First-principles data

DFT-PBEsol run on TaWCo4Al2 (P4/mmm) finished: atomic volume = 12.5 Å³/atom
PET-OMat-S (machine-learned potential) run on CoIn2 (Fm-3m), on the lattice of PdIn2 finished: polycrystalline longitudinal sound velocity = 3.173 km/s, transverse sound velocity vt of the polycrystalline aggregate = 1.764 km/s, θD from elastic constants = 206.9 K
r²SCAN+D3(BJ) run on C10H14O4Pt (P-1), at 4 GPa finished: longest Pt bond length in the first coordination shell = 1.978 angstrom, relative change in volume ΔV/V0 = -15.57 %
DFT-r2SCAN run on Ni₅GaP (P4/mmm, No. 123), biaxial ε∥ = +2%, (100) plane finished: c lattice constant = 6.283 angstrom, density = 8.148 g/cm³, average nearest-neighbor distance = 2.308 angstrom, min. Ni–1NN distance = 2.202 angstrom, longest Ni bond length in the first coordination shell = 2.578 angstrom, out-of-plane strain normal to (100) = -1.975 %
PET-OMAD-S (machine-learned potential) run on Ru₇Al₃ (C2/m, No. 12) (remark: without LO-TO splitting) finished: top zone-centre optical mode = 347 cm^-1
DFT-PBEsol run on Cs₂NaCoC₆N₆ (Fm-3m, No. 225) finished: atomic volume = 19.9 Å³/atom
DFT-r2SCAN run on Cs₂RbCrF₆ (Fm-3m, No. 225) finished: atomic volume = 19.3 Å³/atom
LDA (VWN)+U run on Zr2TiVS8 (P-3m1), at 1 GPa finished: magnetic moment per atom = 0.09 μ_B/atom
DFT-HSE06 run on Sc₄Ag₄Te₇Se (R3m, No. 160), in the unit cell of Sc₄In₄Te₇Se finished: theoretical band gap = 0.97 eV
DFT-PBEsol run on Sr₂RhFeGe₂ (P-4m2, No. 115) finished: density = 5.937 g/cm³, average nearest-neighbor distance = 2.673 angstrom, a = 4.174 angstrom, c lattice constant = 7.692 angstrom, average Ge-site bond length (4 nearest neighbors) = 2.422 angstrom
RS-DDH+SOC run on BiCuO₂ (R-3m, No. 166) finished: theoretical minimum vertical band gap = 2.547 eV
DFT (LDA) run on Ge₄SeTe₃ (Pm, No. 6), P = 6 GPa finished: atomic volume = 22.6 Å³/atom
DFT-r2SCAN run on Be3CdHg3S7 (R3m), -0.5% uniaxial strain along [0001] finished: conduction-band effective mass = 0.16 m0
PET-OMat-S (machine-learned potential) run on ZrCuGe (I4/mmm) finished: lowest zone-centre optic mode frequency (negative when imaginary) = 100.1 cm^-1
CHGNet 0.3.0 (machine-learned potential) run on Sc₂C (P-3m1, No. 164), biaxial ε∥ = -2.25%, (0001) plane finished: E(ε) − E(0) = 9.047 meV atom⁻¹, half-trace of the in-plane stress tensor (compression negative) = -3.592 GPa
PBE0 run on fluorite-type SiO2 (Fm-3m) (remark: doubtful: it includes the strain energy of another functional's geometry) finished: ΔE (vs. C2/m phase) = 1160 meV atom⁻¹